Calculated properties

At the r2SCAN level, tetragonal LaRh2GaGe (I4mm) shows a R at λ = 450 nm of 49 %, a R at λ = 550 nm of 43 %, a R at λ = 633 nm of 48 % and a R at λ = 650 nm of 49 %. At the r2SCAN level, monoclinic Y2AlSiC (P21/m) shows an unscreened plasma frequency of 2.72 eV, a root mean square (RMS) electron velocity on the Fermi surface of 4.12 ×10⁵ m/s, a ρ·λ of 28.1 ×10⁻¹⁶ Ω m², a smallest principal plasma frequency of 1.78 eV, a maximum plasma frequency of 3.37 eV and a resistivity × MFP along the best axis of 18.8 ×10⁻¹⁶ Ω m². At the HSE06 level, monoclinic Ni2P3O10 (P21/m) shows a maximum magnitude of the atomic-sphere moment μ(Ni) of 1.80 μ_B and a maximum magnitude of the atomic-sphere moment μ(O) of 0.31 μ_B. At the GW (G0W0 from r²SCAN) level, MgSc2O4 (Fd-3m) shows a theoretical Eg (direct) of 6.81 eV, a quasiparticle weight at the valence band maximum of 0.77 and a quasiparticle residue at the bottom of the conduction band of 0.80. According to r²SCAN+rVV10 shifted to the HSE06 gap, La4MnSe7 (Cm) has a theoretical optical absorption onset relative to Eg of 0.74 eV, an E_onset (direct absorption, α = 10/μm) of 3.16 eV, an absorption coefficient at 589 nm from direct transitions of 0.79 per μm and a photovoltaic efficiency limit of a 0.5 μm film from direct optical transitions of 13.3 %. According to r2SCAN, tetragonal TaV4Fe5 (P4/mmm) has a product of resistivity and electron mean free path along the least favourable axis of 14.7 ×10⁻¹⁶ Ω m² and a charge-current spin polarization Pj of 53 %. At the r²SCAN shifted to the HSE06 gap level, tetragonal K2BaPa2O7 (I4/mmm) shows a long-wavelength index of refraction of 1.85, a high-frequency dielectric constant of 3.42, an index of refraction n for 589 nm light of 1.88, a long-wavelength birefringence of 0.045, a Δn(589 nm) of 0.046 and an Abbe number of 40. According to r²SCAN+U, trigonal CsPuSnCl6 (P312) has a NN Pu–Cl separation of 2.74 Å, a NN Sn–Cl separation of 2.85 Å and a NN Cs–Cl separation of 3.51 Å. According to r2SCAN, hexagonal LaRh2Al9 (P6/mmm) has a R at λ = 450 nm of 58 %, a R at λ = 550 nm of 62 %, a R at λ = 633 nm of 65 % and a R at λ = 650 nm of 65 %. According to r²SCAN+rVV10, monoclinic Fr4CuSb2Cl12 (C2/m) has an abs(m_spin) on Cu (SOC) of 0.28 μ_B and a net spin moment μS from a spin-orbit calculation of 0.50 μB per formula unit. At the r²SCAN+U level, rhombohedral nickel(III) sulfate (Ni2(SO4)3) (R-3) shows an E_form of -1.31 eV atom⁻¹. According to r²SCAN+rVV10, Hg3PaS2Cl6 (C2/m) has an unscreened plasma frequency of 0.68 eV, a root mean square (RMS) electron velocity on the Fermi surface of 1.28 ×10⁵ m/s, a ρ·λ of 263 ×10⁻¹⁶ Ω m², a smallest principal plasma frequency of 0.54 eV, a maximum plasma frequency of 0.83 eV and a resistivity × MFP along the best axis of 169 ×10⁻¹⁶ Ω m².